Calculated properties

DFT-HSE06 predicts that Co at the Zn position in hexagonal Te1 Zn1 (space group P6422, No. 181) (on 1 of 12 sublattice sites) (remark: doubtful: it includes the strain energy of another functional's geometry) has a substitution energy E_sub of 0.29 eV.
DFT-HSE06 gives Te substituting for Se in Ti3Se (space group P1) (1 in 8) a substitution energy E_sub of 1.28 eV.